Calculated properties

ZnSiO3 (R-3), with the lattice vectors of ZnGeO3 by HSE06@PBE → computed E_g (direct) 4.307 eV
Fe6CoPt (P4/mmm), +1% biaxial strain in the (001) plane, other dimensions held by PET-OMat-S (machine-learned potential) → energy difference ΔE with respect to the unstrained lattice 2.677 meV atom⁻¹, mean in-plane stress (negative in compression) 3.417 GPa
HFeSe2 (Pnnm), biaxial ε_∥ = +4.5%, (100) plane by LDA → first-shell Se bond distance (max.) 1.705 Å, out-of-plane strain normal to (100) -4.212 %
GaAl2N3 (gallium aluminum nitride) (C222), biaxial ε_∥ = +3%, (100) plane by PET-OMat-S (machine-learned potential) → volume per atom 11.3 Å³/atom
GeReS2Se2 (P3m1), with the lattice vectors of SnReS2Se2 by LDA → mean density of states in a window of roughly ±0.2 eV centred on E_F 0.570 states/eV per atom, spin polarisation of the electronic states near the Fermi level 26.93 %, max. atomic spin moment m_s 0.605 μB
WTiSe3Te (P3m1) by LDA → mean density of states in a window of roughly ±0.2 eV centred on E_F 0.317 states/eV per atom
YScAl2N4 (yttrium scandium aluminum nitride) (P2/m) by GW (G0W0 from PBE) → computed E_g 1.46 eV
LuGaO3 (lutetium gallium oxide) (P6_3/mmc), under +2.25% shear between [0001] and [11-20] by PBE → hole effective mass m_h* harmonically averaged over directions 1.183 m0, energy difference ΔE with respect to the unstrained lattice 2.022 meV atom⁻¹, shear component of the stress tensor 2.325 GPa
cubic K3Bi (Fm-3m), +1% uniaxial strain along [110] by SevenNet-l3i5+D3(BJ) (machine-learned potential) → frequency of the lowest Γ-point optical mode (negative values denote imaginary frequencies) 62.77 cm-1
cubic Cs3Sb by PBE → hole effective mass m_h* harmonically averaged over directions 0.691 m0
Cr4HfVC4 (chromium hafnium vanadium carbide) (C2/m) by PET-OMat-S (machine-learned potential) → frequency of the lowest Γ-point optical mode (negative values denote imaginary frequencies) 123.5 cm-1
PbCd2I6 (R3m) by MACE-MPA-0+D3(BJ) (machine-learned potential) → frequency of the lowest Γ-point optical mode (negative values denote imaginary frequencies) 14.42 cm-1